gaseous HOBr (name: hypobromous acid) was studied in binary-encounter-Bethe (BEB) theory on Hartree-Fock orbitals with an ωB97M-V threshold (remark: this method missed its lab check), where its maximum total EI cross section equals 5.63 Å².

Within DD-PBE0, interstitial O in amorphous In-Ga oxide (In:Ga = 3:1) (at a site where it rests at charge 0 as a peroxide ion, with O bonded to In at 2.11 Å, In at 2.13 Å, and O bonded to In at 2.12 Å, Ga at 2.14 Å, Fermi level at the conduction band minimum, against ½O2) (remark: a learned potential made the glass; not checked against measurements, and a related check on crystals missed; a single hole may be bound too weakly; one site in one model; includes a lasting rearrangement of the glass) is found to have a defect formation energy, q = -1 of 0.17 eV.